{"formula": "cubic Pt", "sg": "Fm-3m, no. 225", "case": "Se substituting for Pt at an intrinsic stacking fault (ISF) on (111)", "xc": "PBEsol on r2SCAN geometries", "remark": "not checked against measurements; a lower structure may be missing", "E_seg at the site nearest the fault plane, negative for binding [eV]": -0.206}
{"formula": "MoP", "sg": "P-6m2", "case": "free-standing 1.13 nm thick (11-20) film, 7 atomic layers, with 5.6 O atoms/nm² adsorbed in an ordered layer on the top face, 300 K, current along [1-100]", "xc": "PBEsol on rescaled r2SCAN geometries", "remark": "not checked against measurements; functionals differ widely on its moments", "Sharvin conductance per unit width with E_F shifted by -0.2 eV [G₀/nm]": 4.57, "Sharvin conductance per unit width with E_F shifted by -0.1 eV [G₀/nm]": 4.11, "Sharvin conductance per unit width with E_F shifted by +0.1 eV [G₀/nm]": 3.84, "Sharvin conductance per unit width with E_F shifted by +0.2 eV [G₀/nm]": 3.63}
{"formula": "cubic Sc2O3", "sg": "Ia-3, no. 206", "case": "interstitial H atom, total magnetization (μB): 0 for q = +1, 1 for q = 0", "xc": "DFT-r2SCAN", "remark": "one charge is never the lowest (negative U); such values missed their lab check", "E_rel (q = +1, from the q = 0 geometry) [eV]": 4.46}
{"formula": "InAlP2 (P-4m2) with Te on 3.12% of the P sites (6.8×10²⁰ cm⁻³)", "case": "ordered alloy, periodic array of neutral dopants, at the undoped r2SCAN lattice, no spin-orbit coupling", "xc": "LAK on r2SCAN geometries", "remark": "not checked against measurements", "energy of the conduction valley at 0.21 of the way from Γ to Z relative to the band edge in the undoped host [eV]": 0.137, "doped-minus-undoped energy of the conduction valley at 0.21 of the way from Γ to Z relative to the conduction band edge [eV]": 0.017, "energy of the conduction valley at R relative to the band edge in the undoped host [eV]": 0.323, "shift on doping of the R conduction valley relative to the conduction band minimum [eV]": 0.019}
{"formula": "ZnSe", "case": "Au-on-Zn substitution, total magnetization (μB): 2 for q = +1, 1 for q = 0", "xc": "DD-r2SCAN", "generalised configuration coordinate offset ΔQ between the +1 and 0 charge states [amu^½ Å]": 5.89, "maximum atomic displacement between charge states +1 and 0 [angstrom]": 0.34}
{"formula": "β-Si3N4(0001) with 6.0 NH2 and 6.0 NH per nm²", "case": "C atom (in C8H21N3Ta; bonded to 2 H, N and C; one of 2 alike) of the adsorbed product of the step N-Ta(NtBu)(NEt2)2* + NH3 → N-Ta(NtBu)(NH2)(NEt2)* + HNEt2 (earlier: Ta(NtBu)(NEt2)3 binds at N-H and loses NEt2 as HNEt2), coverage 0.67 per nm²", "xc": "PBEsol ΔSCF on r2SCAN+rVV10 geometries", "remark": "its lab check passed, but had no case like this; the product may have lower forms", "C 1s binding energy (referenced to the vacuum level of the adsorbate-free surface, calibrated to one measured line) [eV]": 290.09}
{"formula": "adsorbate-free hexagonal La2O3(0001)", "case": "etch step *OH + *OH → *O + H2O(g) (H2O forming from OH and a neighbouring OH; once the site has reacted with 2 HBr), periodic slab with a lateral area of 1.20 nm²", "xc": "transition-state theory on rev-vdW-DF2//r2SCAN+rVV10", "remark": "not checked against measurements; the initial surface may have a lower form; the products lie above the transition state", "base-10 logarithm of the rate constant k (s⁻¹) for crossing the activation barrier at 25 °C": -5.0, "base-10 logarithm of the rate constant k (s⁻¹) for crossing the activation barrier at 250 °C": 2.5, "base-10 logarithm of the rate constant k (s⁻¹) for crossing the activation barrier at 600 °C": 6.4}
{"formula": "bond-breaking step CH3OH* → CH3O* + hydrogen adatom on ruthenium (0001) with a preadsorbed CO density of 9.8 nm⁻²", "case": "simulation cell of 1.02 nm² in the surface plane", "xc": "harmonic transition-state theory on optB88-vdW//rev-vdW-DF2", "remark": "the same calculation in rev-vdW-DF2 missed its lab check on clean surfaces' barriers; the barrier may be too high, as the path starts above the reactants' lowest state", "log10 of the forward rate constant in s⁻¹ at 200 °C": 2.9, "log10 of the forward rate constant in s⁻¹ at 300 °C": 4.7, "log10 of the forward rate constant in s⁻¹ at 400 °C": 6.0, "log10 k_b (s⁻¹ per site, unit coverages) at 300 °C": 0.6}
{"formula": "H–Ge(100)(2×1) with one Ge–H bond per dimer atom", "case": "reacted NF3 (split into F2N (on Ge) and F (on Ge)), surface coverage 0.78 nm⁻²", "xc": "r2SCAN on r2SCAN+rVV10 geometries", "remark": "other products may be lower", "vacuum-level shift upon adsorption (vs. the adsorbate-free surface) [eV]": 0.57}
{"formula": "Al(Me-amd)(C2H5)2 on the Al-terminated NiAl(100) surface", "case": "Me-amd: N,N'-dimethylacetamidinate", "xc": "optB88-vdW//rev-vdW-DF2", "remark": "the same calculation in rev-vdW-DF2 missed its lab check; a bond is so stretched that an adsorbate may be little more than its pieces", "E_ad (negative = bound) [eV]": -3.31, "formation energy referenced to solid Al and gas-phase CH4, NH3 and H2 [eV]": 2.50}
{"formula": "adsorbed CH3 on the Ni-terminated δ-phase Ni2Si(100) slab (lattice parameters b < a < c) with a preadsorbed CH2CHCH2 coverage of 2.9 nm⁻²", "case": "simulation cell of 1.05 nm² in the surface plane", "xc": "rev-vdW-DF2", "shortest C–Si bond length between adsorbate and surface [angstrom]": 1.95, "shortest C–Ni bond length between adsorbate and surface [angstrom]": 2.25, "longest carbon-hydrogen bond length in the adsorbate [angstrom]": 1.13}
{"formula": "interstitial oxygen near the interface between amorphous HfO2 and the underlying amorphous Al2O3", "case": "1.7 Å inward from interface 1 in amorphous Al2O3, bonded to 2 Al + 1 Hf at q = +2 and to 3 Al at q = -2, Fermi level at a-HfO2 VBM, chemical potentials from O2 molecules", "xc": "HISS", "remark": "one site in one model; the defect moves or rebonds away from this site; not checked against measurements", "defect formation energy in charge state +2 [eV]": -2.11}
{"formula": "α-Ga2O3 (R-3c) containing 2.6×10²¹ cm⁻³ substitutional Ge on Ga sites (6.25% site fraction)", "case": "periodically repeated neutral dopants, lattice constants fixed at the undoped r2SCAN values, no SOC", "xc": "LAK on r2SCAN geometries", "remark": "not checked against measurements", "shift of the valence band maximum on doping, referenced to the host atomic cores [eV]": -0.077, "Bloch character retained by the valence band edge [%]": 97, "VBM weight on Ge [%]": 0.1, "host-core-aligned shift of the conduction band minimum (CBM) with doping [eV]": -0.269, "retained spectral weight at the conduction band minimum (CBM) [%]": 97, "percentage contribution of germanium to the conduction band minimum (CBM) [%]": 7.0}
{"formula": "h-BN", "sg": "P63/mmc", "case": "Al on B's site next to N on B's site, at the measured lattice, charge 0, atom: N with 3 N at 1.42 to 1.50 Å, part of the defect", "xc": "PBEsol ΔSCF on r2SCAN geometries", "remark": "such values missed their lab check", "N 1s XPS chemical shift relative to the defect-free host [eV]": 3.29}
{"formula": "O vacancy near the HfO2-on-Si(001) interface after H addition to the defect", "case": "a-HfO2 region, 2.7 Å from interface 1 (top face of Si(001) facing HfO2)", "xc": "TASK", "remark": "one site in one model; the passivant doesn't stay bonded at the defect; a nearby site is lower; a lower state of another sort isn't counted; includes a wider rearrangement of the stack; its depth differs with its charge; the same calculation in HSE06 missed its lab check", "(+3/+1) charge transition level above the Si VBM [eV]": 0.08}
{"formula": "amorphous In-Ga oxide (In:Ga = 1:2)", "case": "O atom (bonded to 2 In and 1 Ga; to 1 In and 2 Ga without the defect; 3.30 Å from the defect) at an O vacancy with two H 3.5 and 4.1 Å away (charge 0; as two H on metals; the missing O was bonded to 1 In and 2 Ga; the metals nearest to the vacant site are Ga at 2.0 Å, In at 2.0 Å, Ga at 2.3 Å, In at 3.0 Å and In at 3.5 Å)", "xc": "HSE06 on r2SCAN geometries", "remark": "such values missed their lab check; a learned potential made the glass", "¹⁷O C_Q [MHz]": 5.50}
{"formula": "C_O near the a-Al2O3/bixbyite In2O3(001) interface", "case": "6.2 Å past interface 1 into the bixbyite In2O3", "xc": "DFT-r2SCAN", "remark": "one site in one model; a nearby site is lower; a lower state of another sort isn't counted; includes a wider rearrangement of the stack; an unsure charge correction; the same calculation in HSE06 missed its lab check", "charge-transition level (+4/+2) above the valence band edge of bixbyite In2O3 [eV]": 1.62}
{"formula": "a single Mn adatom at a B step (with a triangular microfacet) of Re(0001)", "xc": "r2SCAN+rVV10", "adsorption energy difference between the foot of the step and the terrace (step minus terrace, negative if the step is favored) [eV]": -0.432}
{"formula": "monoclinic Ga2O3", "case": "Co-on-Ga substitution, Ga site in a shell of 6 O, mean radius 2.00 Å, charge states 0 and -1 with net moments of 0 μB and 1 μB respectively, the -1 state being metastable", "xc": "DFT-r2SCAN", "remark": "the spin is unsure; a lower electronic state was found; this method missed its lab check", "acceptor level (0/−1) above E_v [eV]": 2.88, "acceptor level (0/−1) below E_c [eV]": 0.14}
{"formula": "SiO2/GaN stack with interfaces on the polar GaN faces", "case": "Ga atom (bonded to 2 O at 1.78 to 1.95 Å and 2 N at 1.92 to 1.93 Å; 2.0 Å from the defect's centre; 0.7 Å into the GaN from the interface at the Ga face (0001) of GaN) at an N vacancy (charge -1; 1.3 Å into the GaN from the interface at the Ga face (0001) of GaN) in a stack", "xc": "HSE06 ΔSCF", "remark": "atoms' shifts narrowly missed their lab check; one small model of the interface; atoms move off their sites", "Ga 2p CLS vs. the mean BE in the defect-free GaN interior [eV]": -0.46}
{"formula": "amorphous SiO2 with 4.1 OH per nm²", "case": "band of the bend of OH bonded to Si (mixed with the bend of OH bonded to Ru and Si; Si-O stretch of OH bonded to Si; the higher in wavenumber of 2 such; one mode per cell) at the reacting site before the step O-H* + O-Ru(C5H5)* → (O)2Ru* + CpH (earlier: RuCp2 binds at O-H and loses Cp as CpH), 1.5 nm² cell", "xc": "r2SCAN+rVV10", "remark": "one small patch, and a learned potential made the glass", "contrib. of named motion to band [%]": 44}
{"formula": "Gd-doped antipolar orthorhombic Pbca Hf0.5Zr0.5O2 with 12.5% Gd on the cation sites and 3.12% charge-compensating O vacancies on the O sites", "case": "ε_xx = ε_yy = +2% referred to the polar phase's (001) plane, this phase's own lowest-energy orientation, one SQS realization, Hf14Zr14Gd4O62", "xc": "DFT (LDA)", "remark": "not checked against measurements", "energy relative to the polar orthorhombic Pca2_1 film [meV per formula unit]": -16.2}
{"formula": "the reaction SiH3Cl* → SiH2Cl* + H* on Si-terminated tetragonal MoSi2(112) precovered with 6.5 Br per nm²", "case": "1.24 nm² cell", "xc": "optB88-vdW//rev-vdW-DF2", "remark": "the same calculation in rev-vdW-DF2 missed its lab check on clean surfaces' barriers; the surface itself rearranges; the layer rearranges into a higher form than its reference, and a lower one may exist; the layer has a lower arrangement that the search missed; the barrier may be too high, as the path starts above the reactants' lowest state", "E_TS − E(separately adsorbed products) [eV]": 0.92}
{"formula": "the reaction CHC* → C2* + H* on Ir(100)", "xc": "rev-vdW-DF2", "remark": "not checked against measurements", "ΔE of reaction with adsorbates at infinite separation [eV]": 0.73}